{"formula": "InI2", "sg": "Pnna, No. 52", "xc": "HSEsol", "E_f [eV atom⁻¹]": -0.57}
{"formula": "BaYCuTe3", "sg": "Cmcm", "xc": "r2SCAN+rVV10", "B0 [GPa]": 42}